Computed values

When BaAgSeF in P4/nmm, no. 129 is calculated with r2SCAN, the electron effective mass m* is 0.33 m_e.
We ran PBEsol on Sc4CAs2 in I4/mmm, no. 139 (using the Sc4CSb2 cell parameters) and found that its mean density of states in a window of roughly ±0.2 eV centred on EF is 0.946 states/eV per atom, its Voigt–Reuss–Hill shear modulus is 43.64 GPa, its aggregate Young's modulus Y (VRH) is 101.6 GPa, its elastic modulus C11 is 147.8 GPa, its elastic modulus C12 is 1.23 GPa and its elastic modulus C13 is 15.21 GPa.
When cadmium hafnate in R-3, no. 148 is calculated with DD-RSH-CAM, the calculated VBM–CBM gap is 5.70 eV.
We ran r2SCAN on Li2HfF6 in P-31m (at 9 GPa) and found that its ΔV/V is -9.729 %.
When Ca2Ag in I4/mmm is calculated with BLYP (remark: doubtful: it includes the strain energy of another functional's geometry), the energy relative to the I4/mcm phase is 23.60 meV/atom.
When TlAt in Fm-3m is calculated with HLE17, the mh* (harmonic average over directions) is 0.481 m_e.
We ran EAM (force field) on Fe5Co2Pt in R3m, no. 160 ((0001)-plane biaxial strain: +4.5%) and found that its strain-induced change in total energy is 56.37 meV/atom and its half-trace of the in-plane stress tensor (compression negative) is 15.98 GPa.
When Cd3N2 in P-3m1 is calculated with PBEsol, the E_f is 0.61 eV per atom. When Cd3N2 (Sc2O3 type, Ia-3) is measured, the formation enthalpy is 38.6 kcal/mol (298 K).
We ran rev-vdW-DF2 on VSSe in Cm, no. 8 and found that its average volume per atom is 18.4 Å³/atom.
When C4Br4S3 in P-1, no. 2 ((010)-plane biaxial strain: -0.75%) is calculated with HSE06+D3, the calculated minimum direct band gap is 2.762 eV.
When Ta5VCo10 in Immm, no. 71 ((001)-plane biaxial strain: +1.5%) is calculated with PET-OMat-S (machine-learned potential), the average volume per atom is 13.1 Å³/atom.
We ran HSE06 on La3Pd2Ge2 in Immm, no. 71 and found that its E_f is -0.98 eV per atom.